Calculated properties

With r²SCAN, we obtain for In<sub>3</sub>CdGeN<sub>5</sub> (#4) a heat of formation of -0.09 eV atom⁻¹.

With r²SCAN+rVV10 with HSE06 band edges, we obtain for the B1 KF(100)/tetragonal AgTcO<sub>4</sub>(001) heterojunction a valence band step from AgTcO<sub>4</sub> to KF of -1.65 eV and a conduction band step from AgTcO<sub>4</sub> to KF of 4.23 eV.

Calculations on Sc3Si5 on AlSb(110) with r²SCAN yield an interface energy E<sub>int</sub> of 0.615 J m-2.

With r²SCAN, we obtain for CuV<sub>5</sub>B<sub>6</sub> (#38) a ρλ of 13.7 10⁻¹⁶ Ω m², a best-axis resistivity scaling figure of merit ρ<sub>0</sub> × λ of 9.0 10⁻¹⁶ Ω m², a worst-axis ρλ product of 34.1 10⁻¹⁶ Ω m² and a signed spin polarisation of the current (majority +, minority −) of 0.00 %.

With r²SCAN, we obtain for Be<sub>3</sub>Mo<sub>2</sub>B<sub>2</sub> (#12) a V/N of 9.3 Å³ per atom.

With r²SCAN, we obtain for Ga<sub>3</sub>AgLu<sub>2</sub> (#156) a bulk modulus B<sub>0</sub> of 85 GPa.

With r²SCAN+rVV10, we obtain for V(110)/Y<sub>2</sub>O<sub>3</sub>(110) an interfacial distance of 1.65 Å.

With r²SCAN+rVV10 with HSE06 band edges, we obtain for HfSSe on MoSeTe (remark: unreliable, as it has next to no gap; this method failed a lab check: barrier for holes) a valence band step from HfSSe to MoSeTe of 1.10 eV.

With r²SCAN+rVV10 with HSE06 band edges, we obtain for the cubic NaF(100)/tetragonal HgCdTe<sub>2</sub>(112) [zincblende (110)] heterojunction, coincidence cell 2 a valence band step from HgCdTe<sub>2</sub> to NaF of -4.51 eV and a conduction band step from HgCdTe<sub>2</sub> to NaF of 3.89 eV.

Calculations on a cubic FeNi<sub>3</sub>(110)/B1 MgO(100) junction with r²SCAN+rVV10 yield a d<sub>min</sub> (film–substrate) of 2.15 Å and an interfacial dipole of 1.54 eV.

Calculations on the cubic ZnGa<sub>2</sub>O<sub>4</sub>(111)/hexagonal InN(10-10) heterojunction, coincidence cell 2 with r²SCAN+rVV10 with HSE06 band edges yield a valence band step from InN to ZnGa<sub>2</sub>O<sub>4</sub> of -1.97 eV and a conduction band step from InN to ZnGa<sub>2</sub>O<sub>4</sub> of 1.77 eV.

Calculations on Ga<sub>12</sub>SrO<sub>19</sub> (#194) with r²SCAN yield a calculated bandgap of 2.90 eV.

With r²SCAN+rVV10, we obtain for a cubic TaC(100)/cubic NbC(100) junction a work of separation W<sub>sep</sub> of 3.81 J m-2, a d<sub>min</sub> (film–substrate) of 2.22 Å and a contact potential difference Φ(TaC) − Φ(NbC) of -0.0837 eV.

Calculations on a TaN(10-11) (P-62m)/antiferroelectric PbZrO<sub>3</sub>(011) junction with r²SCAN+rVV10 yield a d<sub>min</sub> (film–substrate) of 1.97 Å and an interfacial dipole of 0.343 eV.

With r²SCAN, we obtain for IrHf<sub>6</sub>Sb<sub>2</sub> (#189) an energy released on reaction with solid magnesium of 0.00 eV per Mg atom and a first-step mass gain due to Mg uptake of 0.0 %.

With r²SCAN+rVV10, we obtain for Ru(0001)/CaSnO<sub>3</sub>(001) an interfacial distance of 1.36 Å.